First-principles data

a-In–Ga–Zn–O with cation ratio In:Ga:Zn = 3:1:2, O atom (bonded to 2 In and 1 Zn; to 3 In and 1 Zn without the defect; 2.70 Å from the defect) at an O vacancy holding two H (charge 0; as two H on metals; the missing O was bonded to 1 In, 1 Ga and 2 Zn; nearest metals Zn at 1.9 Å, Ga at 1.9 Å, Zn at 2.2 Å, In at 2.8 Å and Ga at 3.4 Å)
functional: LAK on r2SCAN geometries
remark: such values missed their lab check; a learned potential made the glass
quadrupole coupling C_Q of ¹⁷O: 5.41 MHz

low-density amorphous structure of InGaZnO4 at 4.75 grams per cubic centimetre, O atom (bonded to 1 In and 2 Ga; 3.32 Å from the defect) at an O vacancy (charge 0; the missing O was bonded to 3 In and 1 Ga; nearest metals In at 2.0 Å, Ga at 2.0 Å, In at 2.2 Å, In at 2.5 Å and Zn at 3.5 Å)
functional: HSE06 on r2SCAN geometries
remark: such values missed their lab check; a learned potential made the glass
quadrupole coupling C_Q of ¹⁷O: 4.44 MHz

a-In–Ga–Zn–O with cation ratio In:Ga:Zn = 5:1:6, O atom (bonded to 2 In and 2 Zn at 1.93 to 2.24 Å), quenched sample no. 2, free of defects
functional: r2SCAN with semicore states
remark: such values missed their lab check; a learned potential made the glass; the sign means little, as η is near 1
quadrupole coupling C_Q of ¹⁷O: 2.14 MHz

amorphous oxide of In and Ga in the atomic ratio 2:1, O atom (bonded to 4 In at 2.05 to 2.43 Å), quenched sample no. 2, free of defects
functional: r2SCAN with semicore states
remark: such values missed their lab check; a learned potential made the glass
quadrupole coupling C_Q of ¹⁷O: -3.16 MHz

a-In–Ga–Zn–O with cation ratio In:Ga:Zn = 4:2:3, O atom (bonded to 2 In and 2 Zn; 3.26 Å from the defect) at an O vacancy (charge 0; the missing O was bonded to 3 In and 1 Zn; nearest metals In at 1.7 Å, In at 2.1 Å, Zn at 2.4 Å, In at 2.7 Å and Zn at 3.1 Å)
functional: r2SCAN
remark: such values missed their lab check; a learned potential made the glass; it may ionize in a larger cell
quadrupole coupling C_Q of ¹⁷O: 2.27 MHz
field-gradient asymmetry η: 0.52

a-In–Ga–Zn–O with cation ratio In:Ga:Zn = 2:2:1, O atom (bonded to 1 Ga and 2 Zn; to 1 Ga and 3 Zn without the defect; 1.49 Å from the defect) at interstitial H (charge +1; as a hydroxyl; nearest metals Ga at 2.3 Å, Ga at 2.3 Å, Zn at 2.4 Å, Zn at 2.5 Å and In at 2.6 Å)
functional: LAK on r2SCAN geometries
remark: such values missed their lab check; a learned potential made the glass; includes a lasting rearrangement of the glass; the sign means little, as η is near 1
quadrupole coupling C_Q of ¹⁷O: -3.23 MHz

a-In–Ga–Zn–O with cation ratio In:Ga:Zn = 1:2:1, O atom (bonded to 1 In, 1 Ga and 1 Zn; 2.55 Å from the defect) at an O vacancy holding one H (charge -1; as H on metal; the missing O was bonded to 3 Ga; nearest metals In at 1.6 Å, Zn at 1.7 Å, In at 2.6 Å, Ga at 2.7 Å and Zn at 3.9 Å)
functional: LAK on r2SCAN geometries
remark: such values missed their lab check; a learned potential made the glass; metals trap two of the electrons, and in HSE06 such forms are almost never as stable as charge +1; the sign means little, as η is near 1
quadrupole coupling C_Q of ¹⁷O: 4.85 MHz

a-In–Ga–Zn–O with cation ratio In:Ga:Zn = 4:1:1, O atom (bonded to 3 In; 3.24 Å from the defect) at an O vacancy holding two H (charge 0; as two H on metals; the missing O was bonded to 4 In; nearest metals In at 2.2 Å, In at 2.2 Å, In at 2.2 Å, In at 2.3 Å and In at 3.7 Å)
functional: HSE06 on r2SCAN geometries
remark: such values missed their lab check; a learned potential made the glass; includes a lasting rearrangement of the glass
quadrupole coupling C_Q of ¹⁷O: 6.29 MHz

a-In–Ga–Zn–O with cation ratio In:Ga:Zn = 1:3:2, O atom (bonded to 2 Ga and 1 Zn; 2.62 Å from the defect) at an O vacancy (charge 0; the missing O was bonded to 1 In, 1 Ga and 2 Zn; nearest metals Ga at 1.4 Å, Zn at 1.4 Å, In at 2.5 Å, Zn at 2.7 Å and Zn at 3.4 Å)
functional: LAK on r2SCAN geometries
remark: such values missed their lab check; a learned potential made the glass
quadrupole coupling C_Q of ¹⁷O: 4.12 MHz

a-In–Ga–Zn–O with cation ratio In:Ga:Zn = 2:1:1, O atom (bonded to 2 In, 1 Ga and 1 Zn at 1.88 to 2.40 Å), quenched sample no. 1, free of defects
functional: r2SCAN with semicore states
remark: such values missed their lab check; a learned potential made the glass
quadrupole coupling C_Q of ¹⁷O: 3.47 MHz

amorphous In2O3, O atom (bonded to 3 In; 3.86 Å from the defect) at an O vacancy holding one H (charge -1; as H on metal; the missing O was bonded to 3 In; nearest metals In at 1.4 Å, In at 1.9 Å, In at 2.3 Å, In at 3.1 Å and In at 3.8 Å)
functional: HSE06 on r2SCAN geometries
remark: such values missed their lab check; a learned potential made the glass; metals trap two of the electrons, and in HSE06 such forms are almost never as stable as charge +1
quadrupole coupling C_Q of ¹⁷O: 4.30 MHz

amorphous oxide of In and Ga in the atomic ratio 1:2, O atom (bonded to 1 In and 3 Ga; to 3 Ga without the defect; 2.43 Å from the defect) at an O vacancy holding one H (charge -1; as H on metal; the missing O was bonded to 4 Ga; nearest metals Ga at 1.7 Å, Ga at 2.0 Å, Ga at 2.2 Å, Ga at 2.2 Å and Ga at 3.3 Å)
functional: r2SCAN
remark: such values missed their lab check; a learned potential made the glass; it may ionize in a larger cell; metals trap two of the electrons, and in HSE06 such forms are almost never as stable as charge +1
quadrupole coupling C_Q of ¹⁷O: 4.33 MHz
field-gradient asymmetry η: 0.80

amorphous oxide of In and Ga in the atomic ratio 3:1, O atom (bonded to 2 In and 2 Ga; 3.79 Å from the defect) at interstitial H (charge -1; as a hydroxyl; nearest metals Ga at 2.5 Å, Ga at 2.5 Å, In at 2.5 Å, In at 2.6 Å and In at 2.7 Å)
functional: r2SCAN
remark: such values missed their lab check; a learned potential made the glass; metals trap two of the electrons, and in HSE06 such forms are almost never as stable as charge +1
quadrupole coupling C_Q of ¹⁷O: -2.99 MHz
field-gradient asymmetry η: 0.80

amorphous In-Zn oxide (In:Zn = 1:1), O atom (bonded to 2 In and 2 Zn at 1.95 to 2.21 Å), defect-free, quenched sample 1
functional: LAK on r2SCAN geometries
remark: such values missed their lab check; a learned potential made the glass
quadrupole coupling C_Q of ¹⁷O: 1.13 MHz

amorphous In-Zn oxide (In:Zn = 1:3), O atom (bonded to 3 In and 1 Zn; 2.76 Å from the defect) at an O vacancy (charge 0; the missing O was bonded to 2 In and 2 Zn; nearest metals In at 1.7 Å, Zn at 2.3 Å, In at 2.5 Å, Zn at 2.6 Å and Zn at 3.1 Å)
functional: r2SCAN
remark: such values missed their lab check; a learned potential made the glass; it may ionize in a larger cell; includes a lasting rearrangement of the glass
quadrupole coupling C_Q of ¹⁷O: 2.09 MHz
field-gradient asymmetry η: 0.76

amorphous In-Ga-Zn oxide (In:Ga:Zn = 10:1:1), O atom (bonded to 4 In; 2.66 Å from the defect) (the lower in coupling of 2 such) at an O vacancy holding one H (charge -1; as H on metal; the missing O was bonded to 4 In; nearest metals In at 1.7 Å, In at 1.9 Å, In at 2.2 Å, In at 3.1 Å and In at 3.7 Å)
functional: LAK on r2SCAN geometries
remark: such values missed their lab check; a learned potential made the glass; it may ionize in a larger cell; metals trap two of the electrons, and in HSE06 such forms are almost never as stable as charge +1; the sign means little, as η is near 1
quadrupole coupling C_Q of ¹⁷O: 1.78 MHz

amorphous oxide of In and Ga in the atomic ratio 1:1, O atom (bonded to 4 In; 3.61 Å from the defect) at interstitial H (charge +1; as a hydroxyl; nearest metals In at 2.6 Å, In at 2.7 Å, In at 2.7 Å, In at 3.0 Å and Ga at 3.0 Å)
functional: HSE06 on r2SCAN geometries
remark: such values missed their lab check; a learned potential made the glass; includes a lasting rearrangement of the glass
quadrupole coupling C_Q of ¹⁷O: 2.76 MHz

a-In–Ga–Zn–O with cation ratio In:Ga:Zn = 2:1:2, O atom (bonded to 2 In and 2 Zn; 3.73 Å from the defect) at interstitial H (charge +1; as a hydroxyl; nearest metals In at 2.5 Å, In at 2.7 Å, In at 2.8 Å, Zn at 2.8 Å and In at 2.9 Å)
functional: LAK on r2SCAN geometries
remark: such values missed their lab check; a learned potential made the glass; includes a lasting rearrangement of the glass
quadrupole coupling C_Q of ¹⁷O: -1.12 MHz

a-In–Ga–Zn–O with cation ratio In:Ga:Zn = 3:2:1, O atom (bonded to 3 In and 1 Zn; 3.97 Å from the defect) at an O vacancy holding one H (charge -1; as H on metal; the missing O was bonded to 3 In and 1 Ga; nearest metals Ga at 2.0 Å, In at 2.3 Å, In at 2.3 Å, In at 2.8 Å and Zn at 3.5 Å)
functional: r2SCAN
remark: such values missed their lab check; a learned potential made the glass; it may ionize in a larger cell; metals trap two of the electrons, and in HSE06 such forms are almost never as stable as charge +1; includes a lasting rearrangement of the glass
quadrupole coupling C_Q of ¹⁷O: 3.41 MHz
field-gradient asymmetry η: 0.53

amorphous Ga2O3, O atom (bonded to 4 Ga; to 3 Ga without the defect; 2.28 Å from the defect) at an O vacancy holding two H (charge +2; as one H on metal and a hydroxyl; the missing O was bonded to 3 Ga; nearest metals Ga at 1.8 Å, Ga at 1.9 Å, Ga at 2.2 Å, Ga at 2.8 Å and Ga at 2.9 Å)
functional: LAK on r2SCAN geometries
remark: such values missed their lab check; a learned potential made the glass
quadrupole coupling C_Q of ¹⁷O: -3.67 MHz

a-In–Ga–Zn–O with cation ratio In:Ga:Zn = 2:1:3, O atom (bonded to 1 In, 1 Ga and 1 Zn; 3.35 Å from the defect) at interstitial H (charge +1; as a hydroxyl; nearest metals Ga at 2.4 Å, In at 2.6 Å, In at 2.7 Å, In at 2.8 Å and In at 3.1 Å)
functional: r2SCAN
remark: such values missed their lab check; a learned potential made the glass
quadrupole coupling C_Q of ¹⁷O: 5.05 MHz
field-gradient asymmetry η: 0.82

amorphous oxide of In and Zn in the atomic ratio 5:1, O atom (bonded to 3 In and 1 Zn; 3.82 Å from the defect) at interstitial H (charge -1; as a hydroxyl; nearest metals Zn at 2.4 Å, Zn at 2.5 Å, In at 2.7 Å, In at 2.7 Å and In at 3.5 Å)
functional: HSE06 on r2SCAN geometries
remark: such values missed their lab check; a learned potential made the glass; it may ionize in a larger cell; metals trap two of the electrons, and in HSE06 such forms are almost never as stable as charge +1; includes a lasting rearrangement of the glass
quadrupole coupling C_Q of ¹⁷O: 3.21 MHz

a-In–Ga–Zn–O with cation ratio In:Ga:Zn = 1:1:2, O atom (bonded to 2 Ga and 1 Zn; 3.72 Å from the defect) (the lower in coupling of 2 such) at interstitial H (charge +1; as a hydroxyl; nearest metals Zn at 2.4 Å, Zn at 2.6 Å, Zn at 2.9 Å, In at 2.9 Å and In at 3.4 Å)
functional: r2SCAN
remark: such values missed their lab check; a learned potential made the glass
quadrupole coupling C_Q of ¹⁷O: 4.04 MHz
field-gradient asymmetry η: 0.27

a-In–Ga–Zn–O with cation ratio In:Ga:Zn = 3:1:1, O atom (bonded to 1 In, 1 Ga and 2 Zn at 1.91 to 2.47 Å), quenched sample no. 1, free of defects
functional: LAK on r2SCAN geometries
remark: such values missed their lab check; a learned potential made the glass
quadrupole coupling C_Q of ¹⁷O: -3.25 MHz